Crystal  Symmetry  Theory  Result
ZrTi2CuN  #63  DFT (r2SCAN)  density 6.20 g/cc; energy of cohesion 5.67 eV per atom; DOS(E_F) 0.607 per eV per atom
BaRhPdAs2  I4/mmm  DFT (r2SCAN)  calculated band gap 0.00 eV
RbMnS2  C2/m  DFT-PBE  largest atom-resolved magnetic moment 3.39 μ_B; net magnetization 0.00 T; magnitude of the spin polarization at the Fermi level 0.0 %; FM stabilisation energy against the most favourable competing order -111 meV per magnetic atom
brannerite-type manganese metavanadate  #12  r²SCAN+U  minimum of the donor d character at the valence band edge and the acceptor d character at the conduction band edge 43 %